DFT results

DFT-PBEsol gives Hf4Zn3 (P6/mmm) (constrained to the Hf4Al3 lattice) a computed bandgap energy of 0.00 eV.